Relaxed structures from a DFT study of an O vacancy holding one H in amorphous SnO2

They can include metastable forms and reference structures, such as a clean host or a free molecule. Learned potentials proposed many of the starting structures, and made any amorphous part.

A periodic cell (HO103Sn52, charge +1), relaxed in r2SCAN:
156
Lattice="12.6216 0 0 0 12.6216 0 0 0 12.6216" pbc="T T T"
O 3.378 1.974 0.131
O 11.243 3.712 0.226
O 8.719 11.633 0.487
Sn 11.734 5.714 0.626
O 12.447 7.631 0.681
O 9.468 8.416 0.748
O 7.201 7.217 0.894
O 1.056 5.002 1.009
Sn 12.109 2.126 1.057
Sn 5.253 6.487 1.065
O 2.991 11.619 1.148
O 5.354 2.614 1.246
O 11.151 10.62 1.208
O 7.686 1.19 1.421
Sn 4.8 10.526 1.43
O 10.804 0.836 1.554
O 4.569 8.389 1.639
Sn 0.162 9.522 1.602
O 6.773 10.181 1.637
O 8.996 3.756 1.822
Sn 3.934 1.358 1.938
O 1.245 2.155 1.886
O 5.446 12.416 1.934
Sn 7.099 3.139 1.953
O 6.146 5.071 2.193
Sn 7.972 8.597 2.177
Sn 7.56 11.953 2.339
O 2.013 9.404 2.391
O 0.451 11.464 2.425
O 3.837 6.152 2.61
O 11.187 5.862 2.661
Sn 11.109 12.033 2.85
O 9.119 10.065 2.897
O 3.431 3.287 3.004
Sn 1.443 3.785 2.951
O 11.833 8.503 3.032
O 11.801 3.307 3.121
Sn 3.289 8.046 3.168
Sn 2.273 11.383 3.234
Sn 9.992 4.406 3.396
O 3.01 0.58 3.492
O 4.175 10.306 3.456
O 9.167 12.527 3.537
O 9.089 7.505 3.638
O 6.578 8.204 3.611
Sn 4.832 4.604 3.68
O 1.303 5.538 3.727
O 6.429 3.175 3.927
Sn 12.591 6.899 3.948
Sn 10.281 9.082 4.228
O 11.895 0.576 4.429
O 6.904 11.254 4.353
O 1.647 7.928 4.456
O 11.433 10.723 4.469
O 8.442 5.026 4.583
O 9.769 2.931 4.759
Sn 5.659 9.636 4.823
Sn 7.638 6.894 4.925
Sn 11.732 2.429 5.035
O 1.034 3.176 5.049
O 5.974 5.791 5.05
O 4.157 8.136 4.962
O 1.6 11.582 5.194
O 3.668 4.866 5.353
O 11.469 7.706 5.411
Sn 8.485 12.151 5.417
O 7.614 1.314 5.677
Sn 7.727 3.253 5.672
H 11.143 5.186 5.693
O 9.148 9.966 5.654
O 4.582 0.024 5.8
Sn 12.177 11.801 6.016
O 6.857 8.389 6.129
Sn 2.69 0.321 6.325
Sn 2.525 7.607 6.258
Sn 2.165 4.108 6.536
O 8.955 7.086 6.521
O 10.216 12.44 6.525
O 1.39 6.007 6.623
O 0.648 0.792 6.73
Sn 5.055 5.463 6.805
O 5.154 10.08 6.771
O 6.009 3.619 6.881
Sn 10.838 6.461 6.918
O 3.13 2.231 6.962
O 11.272 2.713 6.983
O 2.074 9.261 7.054
Sn 8.901 9.007 7.337
O 7.62 11.79 7.254
Sn 5.592 12.003 7.335
O 4.139 7.211 7.431
O 8.539 4.381 7.489
O 12.468 10.773 7.798
Sn 5.734 8.379 7.894
O 3.691 4.556 7.987
O 6.455 6.352 7.972
O 2.914 11.886 8.002
O 1.046 3.634 8.127
O 10.623 8.162 8.067
Sn 0.004 1.919 8.257
O 8.817 1.812 8.427
Sn 4.68 2.862 8.358
O 5.473 1.061 8.541
O 11.208 5.307 8.49
O 9.725 10.524 8.503
Sn 9.292 12.543 8.459
Sn 9.975 3.398 8.556
O 7.432 9.252 8.576
Sn 1.758 10.358 8.608
O 11.245 0.513 8.996
Sn 7.446 5.106 9.217
O 5.487 11.283 9.223
Sn 11.326 9.661 9.301
O 0.463 8.702 9.469
O 1.119 1.135 9.674
O 11.63 3.087 9.717
Sn 0.253 4.761 9.66
O 5.892 3.981 9.808
O 5.453 8.744 9.845
O 1.901 5.834 9.973
O 8.987 4.172 10.175
O 7.912 6.731 10.224
O 2.836 9.601 10.171
O 8.194 12.099 10.151
O 3.951 2.388 10.27
Sn 6.96 10.351 10.269
O 0.965 11.26 10.35
Sn 5.104 0.255 10.422
Sn 12.21 0.026 10.654
O 10.848 11.237 10.88
O 3.243 12.564 11.024
Sn 3.997 8.255 11.107
O 10.98 8.697 11.109
Sn 2.187 1.795 11.22
O 1.323 3.596 11.209
O 6.297 1.586 11.322
O 12.313 6.002 11.281
O 8.268 9.315 11.331
Sn 0.394 7.979 11.354
O 9.396 1.825 11.748
O 6.227 11.668 11.715
Sn 5.285 3.272 11.823
O 5.233 6.924 11.777
Sn 2.454 10.906 11.807
Sn 2.224 5.279 11.925
Sn 7.931 0.513 12.008
Sn 8.528 7.297 11.954
O 2.348 7.375 12.005
O 0.391 0.991 12.191
Sn 9.217 3.753 12.181
O 4.221 9.945 12.204
Sn 9.908 10.149 12.34
O 0.945 9.738 12.394
O 7.189 3.895 12.538
O 4.072 4.752 12.514
O 9.735 5.742 12.532

A periodic cell (HO103Sn52, charge +1), relaxed in HSE06:
156
Lattice="12.6216 0 0 0 12.6216 0 0 0 12.6216" pbc="T T T"
O 3.32 1.934 0.149
O 11.22 3.723 0.24
O 8.718 11.638 0.475
Sn 11.743 5.722 0.613
O 12.441 7.644 0.685
O 9.448 8.438 0.744
O 7.199 7.24 0.915
Sn 12.101 2.128 1.004
O 1.045 5.021 0.959
Sn 5.256 6.526 1.095
O 2.988 11.574 1.145
O 5.345 2.609 1.203
O 11.159 10.631 1.211
O 7.667 1.184 1.418
Sn 4.796 10.526 1.445
O 10.827 0.861 1.6
Sn 0.167 9.538 1.608
O 4.551 8.409 1.663
O 6.773 10.193 1.653
O 8.966 3.769 1.825
Sn 3.95 1.352 1.913
O 1.186 2.181 1.896
Sn 7.08 3.138 1.926
O 5.444 12.414 1.914
O 6.111 5.061 2.164
Sn 7.976 8.615 2.191
Sn 7.56 11.959 2.333
O 1.994 9.413 2.447
O 0.451 11.463 2.449
O 11.168 5.867 2.645
O 3.851 6.178 2.625
O 9.134 10.061 2.9
Sn 11.124 12.047 2.868
O 3.423 3.297 2.986
Sn 1.432 3.755 2.997
O 11.844 8.517 3.041
O 11.78 3.345 3.181
Sn 3.274 8.053 3.181
Sn 2.279 11.395 3.24
O 3.017 0.584 3.442
Sn 9.977 4.411 3.384
O 4.183 10.334 3.463
O 9.165 12.507 3.531
O 6.583 8.222 3.617
Sn 4.824 4.601 3.667
O 1.267 5.533 3.672
O 9.077 7.526 3.651
O 6.433 3.193 3.897
Sn 12.577 6.895 3.93
Sn 10.288 9.09 4.229
O 6.91 11.257 4.353
O 11.872 0.59 4.466
O 1.648 7.878 4.463
O 11.429 10.737 4.485
O 8.441 5.041 4.583
O 9.754 2.964 4.774
Sn 5.66 9.643 4.821
Sn 7.635 6.904 4.926
Sn 11.712 2.449 5.04
O 5.973 5.797 5.034
O 4.139 8.173 4.957
O 1.035 3.174 5.064
O 1.608 11.613 5.196
O 3.696 4.815 5.353
O 11.454 7.683 5.393
Sn 8.485 12.163 5.41
Sn 7.728 3.259 5.644
O 7.633 1.328 5.652
H 11.14 5.186 5.718
O 9.152 9.957 5.655
O 4.561 0.019 5.846
Sn 12.175 11.809 6.03
O 6.848 8.379 6.125
Sn 2.535 7.595 6.259
Sn 2.682 0.299 6.386
Sn 2.189 4.087 6.549
O 8.947 7.096 6.525
O 10.207 12.419 6.53
O 1.45 5.98 6.614
O 0.651 0.772 6.765
Sn 5.075 5.447 6.79
O 5.185 10.079 6.769
O 6.026 3.61 6.864
Sn 10.816 6.461 6.916
O 3.13 2.213 6.991
O 11.275 2.704 6.984
O 2.055 9.211 7.094
O 7.628 11.811 7.245
Sn 8.909 9.013 7.333
Sn 5.614 11.995 7.336
O 4.17 7.2 7.388
O 8.54 4.376 7.501
O 12.463 10.764 7.806
Sn 5.744 8.367 7.887
O 3.724 4.539 7.974
O 6.455 6.335 7.976
O 2.889 11.842 8.026
O 1.035 3.632 8.116
O 10.621 8.165 8.06
Sn 0.004 1.923 8.261
O 8.847 1.804 8.431
Sn 4.7 2.855 8.358
O 5.453 1.047 8.546
O 11.212 5.31 8.477
O 9.726 10.52 8.507
Sn 9.308 12.541 8.456
Sn 9.975 3.398 8.55
O 7.44 9.241 8.567
Sn 1.74 10.327 8.627
O 11.255 0.513 9.002
Sn 7.459 5.105 9.213
O 5.52 11.284 9.217
Sn 11.313 9.65 9.31
O 0.453 8.724 9.499
O 1.122 1.136 9.671
O 11.626 3.096 9.697
Sn 0.24 4.76 9.651
O 5.92 3.964 9.789
O 5.451 8.734 9.83
O 1.889 5.794 9.957
O 8.218 12.1 10.144
O 8.992 4.17 10.17
O 2.843 9.601 10.182
O 3.962 2.398 10.277
O 7.887 6.699 10.272
Sn 6.989 10.356 10.252
Sn 5.115 0.24 10.423
O 0.993 11.262 10.37
Sn 12.231 0.007 10.635
O 10.87 11.228 10.88
O 3.264 12.561 11.024
Sn 4.007 8.267 11.11
O 10.985 8.71 11.118
Sn 2.196 1.798 11.204
O 1.312 3.579 11.198
O 6.289 1.576 11.322
O 12.304 6.023 11.266
O 8.281 9.318 11.319
Sn 0.395 7.989 11.373
O 6.254 11.667 11.686
O 9.372 1.844 11.777
Sn 5.301 3.287 11.786
O 5.208 6.938 11.82
Sn 2.478 10.901 11.811
Sn 2.217 5.265 11.898
O 2.346 7.364 11.947
Sn 7.93 0.515 12.002
Sn 8.518 7.305 11.973
O 0.364 1.002 12.162
Sn 9.208 3.771 12.177
O 4.242 9.944 12.209
Sn 9.915 10.157 12.343
O 4.061 4.731 12.445
O 0.977 9.731 12.416
O 7.187 3.89 12.525
O 9.733 5.752 12.528

A periodic cell (HO103Sn52, net moment 1 μB), relaxed in r2SCAN:
156
Lattice="12.6216 0 0 0 12.6216 0 0 0 12.6216" pbc="T T T"
O 11.402 3.753 0.117
O 8.654 11.609 0.479
O 1.316 5.34 0.63
Sn 11.805 5.804 0.568
O 12.381 7.789 0.563
O 7.136 7.267 0.746
O 1.756 2.57 0.804
O 9.458 8.424 0.77
Sn 12.382 2.233 0.961
Sn 5.318 6.46 1.067
O 3.062 11.488 1.225
O 7.664 1.125 1.312
O 5.405 2.585 1.272
O 11.1 10.661 1.282
Sn 4.788 10.32 1.531
Sn 0.125 9.506 1.624
O 6.764 10.023 1.633
O 11.026 1.078 1.688
O 9.08 3.589 1.788
O 4.477 8.226 1.774
Sn 4.104 1.182 1.864
Sn 7.2 3.125 1.889
O 5.502 12.261 1.977
Sn 1.978 4.209 2.145
O 6.268 5.08 2.238
Sn 7.983 8.454 2.229
O 2.003 9.266 2.347
Sn 7.546 11.855 2.27
O 3.855 5.876 2.39
O 11.546 5.694 2.485
O 0.496 11.409 2.457
O 0.24 3.201 2.691
Sn 11.14 12.102 2.806
O 3.493 3.218 2.95
O 9.055 9.946 2.948
Sn 2.941 7.633 3.104
O 11.8 8.439 3.053
O 2.924 0.595 3.316
O 1.639 5.87 3.281
Sn 2.307 11.32 3.296
O 4.172 10.345 3.53
O 9.142 12.445 3.452
Sn 4.869 4.537 3.643
O 6.603 8.035 3.644
O 9.122 7.37 3.736
O 6.311 3.03 3.836
Sn 12.501 6.689 3.932
Sn 10.305 9.071 4.25
O 6.865 11.127 4.305
O 11.928 0.646 4.374
Sn 12.175 2.592 4.433
O 11.329 10.817 4.427
O 1.45 7.96 4.56
O 10.456 3.357 4.746
O 4.052 7.954 4.784
Sn 5.605 9.464 4.77
O 6.032 5.672 5.025
H 11.97 5.524 5.149
Sn 7.74 6.753 5.065
O 1.566 11.679 5.201
O 1.188 3.109 5.289
Sn 8.439 11.971 5.342
O 8.387 4.733 5.379
O 3.738 4.762 5.353
O 7.885 1.267 5.517
O 11.552 8.008 5.529
Sn 7.311 3.045 5.565
O 9.113 9.937 5.684
O 4.497 0.053 5.846
Sn 12.068 11.902 5.975
Sn 2.533 7.625 6.218
O 6.862 8.273 6.154
Sn 2.595 0.402 6.369
Sn 10.156 4.362 6.439
O 10.091 12.431 6.515
Sn 2.217 4.123 6.625
O 1.485 6.012 6.645
O 9.113 7.139 6.614
O 5.13 9.955 6.722
Sn 5.086 5.396 6.801
O 0.537 0.787 6.877
O 5.96 3.496 6.949
O 3.11 2.229 7.09
Sn 11.175 6.979 7.136
O 2.429 9.227 7.214
O 7.436 11.771 7.177
O 4.194 7.141 7.33
O 10.821 2.719 7.395
Sn 8.843 9.057 7.41
Sn 5.344 11.869 7.422
O 12.415 10.61 7.484
Sn 5.727 8.294 7.9
O 8.76 4.249 7.984
O 3.746 4.529 8.042
O 6.514 6.251 7.962
O 2.892 11.873 7.971
O 0.967 3.694 8.125
Sn 12.501 2.049 8.295
Sn 4.645 2.778 8.45
O 11.519 5.553 8.376
O 10.476 8.334 8.375
Sn 9.025 12.509 8.38
Sn 1.656 10.379 8.535
O 9.673 10.628 8.515
O 5.338 0.935 8.618
O 8.326 1.685 8.603
O 7.34 9.285 8.612
O 10.931 0.774 9.118
Sn 9.741 2.824 9.309
Sn 7.494 5.092 9.338
O 0.378 8.663 9.318
Sn 11.364 9.943 9.334
O 5.318 11.18 9.329
Sn 0.314 4.864 9.686
O 0.942 1.248 9.793
O 5.905 3.941 9.824
O 1.994 6.01 9.8
O 11.636 3.238 9.876
O 5.396 8.573 9.869
O 0.344 11.173 9.935
O 2.684 9.762 10.213
O 8.054 12.021 10.161
O 3.92 2.31 10.313
O 7.757 6.772 10.296
Sn 6.851 10.338 10.357
O 8.977 4.259 10.488
Sn 4.901 0.224 10.578
Sn 12.052 0.147 10.685
O 2.898 12.43 10.787
O 1.536 3.738 10.986
Sn 3.84 8.301 11.008
O 10.599 11.489 11.019
O 10.978 8.912 11.097
O 6.356 1.524 11.192
O 12.256 6.136 11.175
Sn 0.324 8.099 11.257
O 8.242 9.315 11.339
Sn 2.168 1.862 11.412
O 9.405 1.874 11.507
Sn 2.57 5.441 11.626
Sn 5.398 3.171 11.805
O 4.615 6.631 11.818
O 6.093 11.634 11.789
Sn 7.946 0.504 11.941
Sn 8.615 7.315 11.927
O 2.204 7.555 11.884
Sn 2.483 10.907 11.961
O 0.433 0.787 12.264
O 4.212 9.825 12.254
O 0.801 9.978 12.345
Sn 9.308 3.773 12.437
Sn 9.883 10.18 12.377
O 3.845 1.274 12.504
O 7.167 3.917 12.523
O 3.963 4.34 12.541
O 9.785 5.812 12.578

A periodic cell (HO103Sn52, net moment 1 μB), relaxed in HSE06:
156
Lattice="12.6216 0 0 0 12.6216 0 0 0 12.6216" pbc="T T T"
O 11.362 3.759 0.126
Sn 11.789 5.815 0.543
O 8.642 11.624 0.472
O 1.279 5.315 0.606
O 12.405 7.79 0.557
O 1.705 2.594 0.787
O 7.179 7.285 0.824
O 9.456 8.461 0.764
Sn 12.351 2.243 0.947
Sn 5.344 6.544 1.134
O 5.367 2.588 1.206
O 3.068 11.447 1.234
O 7.633 1.137 1.296
O 11.119 10.663 1.281
Sn 0.135 9.506 1.631
Sn 4.802 10.337 1.561
O 11.047 1.056 1.693
O 6.781 10.053 1.67
Sn 4.098 1.184 1.828
Sn 7.146 3.138 1.846
O 9.019 3.597 1.774
O 4.479 8.284 1.817
O 5.5 12.278 1.967
Sn 1.917 4.199 2.136
O 6.234 5.068 2.217
Sn 8.012 8.491 2.263
Sn 7.542 11.892 2.258
O 3.894 5.951 2.438
O 1.989 9.268 2.396
O 11.555 5.713 2.453
O 0.501 11.397 2.48
O 0.212 3.188 2.69
Sn 11.151 12.093 2.813
O 3.478 3.27 2.888
O 9.106 9.944 2.971
Sn 2.94 7.655 3.13
O 11.818 8.442 3.066
O 1.636 5.888 3.218
O 2.93 0.609 3.269
Sn 2.316 11.341 3.298
O 9.142 12.43 3.438
Sn 4.843 4.552 3.63
O 4.182 10.385 3.552
O 6.612 8.063 3.652
O 6.274 3.032 3.799
O 9.112 7.383 3.763
Sn 12.511 6.681 3.905
Sn 10.328 9.072 4.271
O 6.878 11.136 4.312
O 11.913 0.648 4.388
O 11.334 10.827 4.442
Sn 12.217 2.577 4.451
O 1.458 7.911 4.583
O 10.55 3.421 4.78
O 4.043 7.994 4.794
Sn 5.607 9.475 4.776
O 6.046 5.663 5.021
H 12.009 5.566 5.142
Sn 7.733 6.756 5.071
O 1.581 11.714 5.197
O 1.241 3.114 5.25
Sn 8.452 11.982 5.332
O 3.769 4.724 5.359
O 8.375 4.697 5.407
O 7.935 1.294 5.475
Sn 7.268 3.035 5.518
O 11.541 8.022 5.543
O 9.115 9.941 5.691
O 4.481 0.05 5.901
Sn 12.077 11.9 5.984
Sn 2.546 7.604 6.231
O 6.846 8.261 6.151
Sn 2.588 0.372 6.434
Sn 10.123 4.32 6.482
O 10.096 12.412 6.519
Sn 2.229 4.095 6.631
O 1.544 5.976 6.64
O 9.082 7.15 6.621
O 5.158 9.965 6.724
Sn 5.103 5.378 6.798
O 0.52 0.799 6.873
O 5.957 3.472 6.93
O 3.099 2.206 7.119
Sn 11.114 6.963 7.098
O 2.422 9.185 7.243
O 7.464 11.801 7.17
O 4.224 7.126 7.303
O 10.784 2.692 7.426
Sn 8.852 9.073 7.412
Sn 5.401 11.87 7.419
O 12.431 10.617 7.495
Sn 5.732 8.289 7.891
O 8.757 4.257 8.03
O 3.764 4.506 8.028
O 6.509 6.237 7.976
O 2.843 11.839 8.008
O 0.927 3.671 8.091
Sn 12.473 2.031 8.308
O 11.511 5.534 8.308
Sn 4.644 2.763 8.445
O 10.481 8.329 8.353
Sn 9.061 12.506 8.385
O 9.692 10.624 8.529
O 5.332 0.931 8.618
O 8.345 1.664 8.618
O 7.345 9.285 8.6
Sn 1.663 10.331 8.567
O 10.942 0.753 9.133
Sn 9.714 2.823 9.342
O 0.391 8.649 9.333
Sn 11.38 9.914 9.321
O 5.347 11.19 9.312
Sn 7.493 5.11 9.358
Sn 0.272 4.852 9.645
O 0.934 1.226 9.784
O 5.915 3.934 9.802
O 1.956 5.942 9.76
O 5.386 8.586 9.842
O 11.608 3.238 9.865
O 0.336 11.131 9.949
O 2.699 9.714 10.247
O 8.067 12.022 10.154
O 3.913 2.295 10.308
O 7.756 6.768 10.335
Sn 6.87 10.351 10.341
O 8.966 4.268 10.504
Sn 4.89 0.221 10.563
Sn 12.071 0.112 10.679
O 2.913 12.392 10.779
O 1.471 3.698 10.959
Sn 3.899 8.282 11.055
O 11.011 8.948 11.099
O 10.594 11.52 11.051
O 6.317 1.521 11.208
O 12.268 6.143 11.161
Sn 0.35 8.106 11.267
O 8.242 9.326 11.338
Sn 2.145 1.857 11.406
O 9.351 1.9 11.508
Sn 2.481 5.387 11.587
Sn 5.393 3.207 11.753
O 2.241 7.486 11.827
O 6.1 11.644 11.753
Sn 7.925 0.508 11.927
O 4.748 6.694 11.888
Sn 8.591 7.338 11.96
Sn 2.53 10.884 11.967
O 0.409 0.815 12.242
O 4.252 9.822 12.274
Sn 9.282 3.793 12.444
O 3.925 4.349 12.42
O 0.863 9.947 12.368
Sn 9.89 10.202 12.376
O 3.762 1.233 12.506
O 7.142 3.927 12.499
O 9.777 5.835 12.566

A periodic cell (HO103Sn52, charge -1), relaxed in r2SCAN:
156
Lattice="12.6216 0 0 0 12.6216 0 0 0 12.6216" pbc="T T T"
O 3.403 2.035 0.089
O 11.281 3.672 0.11
O 8.716 11.622 0.488
Sn 11.755 5.682 0.555
O 12.4 7.624 0.706
O 9.474 8.416 0.753
O 1.106 4.931 0.943
O 7.26 7.234 0.941
Sn 12.14 2.171 1.141
Sn 5.333 6.534 1.121
O 2.973 11.626 1.245
O 5.377 2.57 1.25
O 11.181 10.532 1.277
O 7.702 1.173 1.371
O 10.93 0.746 1.539
Sn 4.783 10.435 1.551
O 9.038 3.726 1.733
O 6.803 10.143 1.694
O 4.526 8.332 1.828
Sn 0.136 9.35 1.782
Sn 3.869 1.366 1.931
O 1.337 2.239 1.871
Sn 7.152 3.124 1.869
O 5.436 12.384 1.908
O 6.25 5.045 2.159
Sn 8.074 8.589 2.259
Sn 7.488 11.976 2.334
O 11.07 5.844 2.411
O 2.052 9.28 2.418
O 3.925 6.009 2.558
O 0.452 11.306 2.559
Sn 1.555 3.981 2.814
Sn 11.09 11.935 2.868
O 3.479 3.281 2.966
O 11.864 3.339 2.966
O 9.277 9.982 3.007
Sn 3.039 7.719 3.191
Sn 9.997 4.487 3.314
O 1.482 5.929 3.34
O 11.911 8.282 3.282
Sn 2.291 11.337 3.311
O 2.978 0.575 3.507
O 4.189 10.425 3.544
O 9.147 12.492 3.491
Sn 4.944 4.526 3.638
O 6.645 8.175 3.637
O 9.14 7.441 3.708
O 6.481 3.112 3.861
O 6.897 11.216 4.346
O 11.919 0.571 4.394
Sn 10.369 8.962 4.397
Sn 0.056 6.728 4.507
O 9.837 2.953 4.621
O 8.459 5.003 4.578
O 11.419 10.703 4.566
O 1.521 8.141 4.669
H 11.655 5.282 4.813
Sn 5.608 9.561 4.799
Sn 11.787 2.47 4.875
O 1.062 3.35 4.862
O 4.08 8.071 4.885
O 6.023 5.754 5.019
Sn 7.683 6.878 4.999
O 3.734 4.811 5.25
O 1.602 11.558 5.273
Sn 8.496 12.096 5.385
O 7.655 1.288 5.585
Sn 7.7 3.229 5.62
O 9.113 9.966 5.686
O 4.554 0.021 5.822
O 11.398 7.702 5.799
Sn 12.171 11.853 6.043
O 6.725 8.344 6.134
O 1.471 5.998 6.215
Sn 2.531 7.726 6.329
Sn 2.674 0.307 6.374
Sn 2.233 4.075 6.4
O 10.214 12.483 6.506
O 8.894 7.177 6.601
O 0.639 0.865 6.731
Sn 5.066 5.448 6.744
O 5.111 10.087 6.747
O 11.344 2.814 6.822
O 5.899 3.545 6.766
O 3.14 2.222 6.886
O 7.623 11.825 7.24
Sn 5.608 11.991 7.316
O 8.28 4.353 7.383
Sn 10.784 6.427 7.412
O 4.126 7.166 7.391
Sn 8.858 9.06 7.394
O 2.348 9.296 7.355
O 12.463 10.825 7.836
O 3.676 4.552 7.898
Sn 5.66 8.389 7.904
O 1.149 3.68 8.018
O 6.393 6.349 7.989
O 2.863 11.986 8.113
Sn 12.588 2.062 8.229
O 8.87 1.915 8.272
Sn 4.662 2.848 8.304
Sn 9.933 3.583 8.293
Sn 9.28 0.018 8.427
O 10.347 8.18 8.427
O 5.496 1.059 8.507
O 12.471 6.414 8.47
O 9.718 10.63 8.491
O 7.344 9.323 8.566
Sn 1.714 10.463 8.751
O 11.203 0.669 9.034
Sn 7.364 5.108 9.232
O 5.453 11.285 9.213
O 11.638 3.49 9.446
Sn 11.258 9.725 9.375
Sn 0.594 4.97 9.531
O 0.442 8.9 9.581
O 1.042 1.236 9.661
O 5.831 3.954 9.788
O 5.377 8.748 9.85
O 8.979 4.195 10.047
O 2.335 5.88 10.014
O 8.165 12.158 10.104
O 3.934 2.315 10.2
O 7.79 6.726 10.272
O 2.796 9.68 10.311
Sn 6.943 10.373 10.273
Sn 5.054 0.265 10.392
O 0.954 11.385 10.486
Sn 12.163 0.125 10.684
O 10.824 11.297 10.909
O 1.417 3.676 11.084
O 3.228 12.57 11.106
Sn 2.171 1.828 11.194
Sn 3.954 8.272 11.155
O 10.984 8.745 11.188
O 6.273 1.571 11.303
O 12.584 6.04 11.304
O 8.293 9.336 11.301
Sn 0.4 8.08 11.435
O 9.396 1.804 11.676
O 6.224 11.675 11.69
Sn 5.266 3.244 11.831
Sn 2.311 5.33 11.937
O 5.243 7.005 11.852
Sn 7.924 0.5 11.977
Sn 8.525 7.317 11.951
Sn 2.424 10.934 11.953
Sn 9.26 3.748 12.067
O 2.34 7.436 12.119
O 0.398 1.091 12.196
O 9.784 5.745 12.329
O 4.209 9.932 12.319
Sn 9.933 10.156 12.388
O 7.215 3.855 12.458
O 4.145 4.764 12.533
O 0.908 9.776 12.542

A periodic cell (HO103Sn52, charge -1), relaxed in HSE06:
156
Lattice="12.6216 0 0 0 12.6216 0 0 0 12.6216" pbc="T T T"
O 3.385 1.98 0.091
O 11.255 3.683 0.121
Sn 11.751 5.688 0.55
O 8.716 11.629 0.472
O 12.393 7.63 0.71
O 9.452 8.442 0.747
O 1.099 4.961 0.929
O 7.257 7.272 0.958
Sn 12.127 2.183 1.129
O 5.368 2.576 1.219
Sn 5.345 6.592 1.165
O 2.971 11.572 1.243
O 11.191 10.538 1.278
O 7.679 1.172 1.369
O 10.957 0.752 1.58
Sn 4.783 10.447 1.562
O 9.005 3.73 1.729
O 6.809 10.164 1.717
O 1.313 2.283 1.847
Sn 7.13 3.133 1.845
Sn 0.136 9.351 1.787
Sn 3.88 1.39 1.92
O 4.52 8.364 1.851
O 5.432 12.388 1.907
O 6.218 5.05 2.135
Sn 8.086 8.616 2.277
Sn 7.477 11.994 2.336
O 11.042 5.833 2.394
O 2.035 9.272 2.451
O 3.937 6.048 2.577
O 0.453 11.293 2.584
Sn 1.543 3.998 2.802
O 3.471 3.31 2.936
Sn 11.1 11.931 2.885
O 11.856 3.349 2.964
O 9.314 9.973 3.015
Sn 3.036 7.737 3.21
Sn 9.98 4.481 3.29
O 1.48 5.93 3.337
O 11.923 8.286 3.297
Sn 2.297 11.349 3.306
O 2.982 0.582 3.454
O 9.142 12.466 3.486
Sn 4.934 4.537 3.628
O 6.653 8.196 3.644
O 4.192 10.442 3.551
O 9.129 7.461 3.721
O 6.473 3.136 3.837
O 11.9 0.58 4.422
Sn 10.38 8.961 4.41
O 6.9 11.223 4.354
Sn 0.069 6.734 4.516
O 9.86 2.999 4.629
O 8.448 5.009 4.561
O 11.42 10.711 4.583
O 1.534 8.12 4.694
H 11.695 5.295 4.815
Sn 5.609 9.566 4.804
Sn 11.791 2.486 4.862
O 1.063 3.355 4.856
O 4.074 8.097 4.886
O 6.026 5.755 5.017
Sn 7.681 6.884 5.002
O 3.755 4.776 5.255
O 1.614 11.59 5.263
Sn 8.494 12.109 5.383
O 7.699 1.319 5.545
Sn 7.688 3.249 5.601
O 9.117 9.963 5.693
O 11.389 7.691 5.796
O 4.537 0.014 5.864
O 6.709 8.331 6.129
Sn 12.171 11.858 6.055
O 1.51 5.986 6.215
Sn 2.55 7.708 6.34
Sn 2.667 0.289 6.422
Sn 2.241 4.063 6.399
O 10.207 12.458 6.513
O 8.887 7.19 6.599
Sn 5.081 5.426 6.741
O 0.644 0.835 6.767
O 11.357 2.791 6.813
O 5.9 3.528 6.76
O 5.135 10.081 6.753
O 3.131 2.208 6.903
O 7.621 11.864 7.233
Sn 5.613 11.979 7.326
O 8.27 4.326 7.369
Sn 10.776 6.421 7.409
O 4.16 7.153 7.364
Sn 8.873 9.061 7.393
O 2.335 9.239 7.399
O 12.464 10.811 7.837
O 3.692 4.535 7.884
Sn 5.676 8.374 7.902
O 1.143 3.676 8.005
O 6.4 6.326 7.992
O 2.847 11.941 8.126
Sn 12.59 2.06 8.231
O 8.914 1.911 8.28
Sn 4.66 2.839 8.307
Sn 9.942 3.591 8.26
Sn 9.302 0.019 8.425
O 10.349 8.181 8.422
O 5.451 1.041 8.52
O 12.459 6.396 8.452
O 9.72 10.627 8.5
O 7.353 9.319 8.556
Sn 1.703 10.433 8.764
O 11.221 0.659 9.041
Sn 7.372 5.098 9.229
O 5.482 11.283 9.216
O 11.635 3.492 9.417
Sn 11.25 9.716 9.386
Sn 0.573 4.963 9.518
O 0.43 8.908 9.608
O 1.049 1.239 9.663
O 5.851 3.934 9.767
O 5.38 8.727 9.839
O 8.989 4.201 10.025
O 2.306 5.833 9.993
O 8.189 12.165 10.1
O 3.931 2.332 10.212
O 7.756 6.686 10.324
O 2.802 9.675 10.321
Sn 6.983 10.391 10.255
Sn 5.053 0.248 10.402
O 0.975 11.38 10.496
Sn 12.189 0.109 10.672
O 10.849 11.29 10.911
O 1.387 3.663 11.091
O 3.235 12.56 11.102
Sn 2.166 1.834 11.196
Sn 3.971 8.286 11.163
O 10.986 8.757 11.198
O 6.257 1.559 11.304
O 12.564 6.053 11.3
O 8.303 9.339 11.289
Sn 0.399 8.08 11.449
O 9.361 1.827 11.695
O 6.249 11.675 11.667
Sn 5.265 3.247 11.796
Sn 2.297 5.317 11.91
O 5.198 6.991 11.9
Sn 7.918 0.505 11.975
Sn 8.514 7.328 11.965
Sn 2.44 10.92 11.953
Sn 9.243 3.766 12.053
O 2.337 7.423 12.058
O 0.369 1.107 12.177
O 9.767 5.754 12.33
O 4.231 9.932 12.323
O 7.206 3.848 12.441
Sn 9.941 10.168 12.39
O 4.11 4.72 12.471
O 0.932 9.761 12.555
